formula	theory	remark	reaction enthalpy at 298 K [kJ/mol]	Gibbs energy of reaction at 100 °C and 1 bar [kJ/mol]	Gibbs energy of reaction at 200 °C and 1 bar [kJ/mol]	Gibbs energy of reaction at 300 °C and 1 bar [kJ/mol]	Gibbs energy of reaction at 400 °C and 1 bar [kJ/mol]
the gas-phase silylation MoF6 + Si2Cl6 → Mo(SiCl3)F5 + SiCl3F	ωB97M-V//ωB97X-D3(BJ)	not checked against measurements	-67.7	-76.1	-78.6	-81.2	-83.8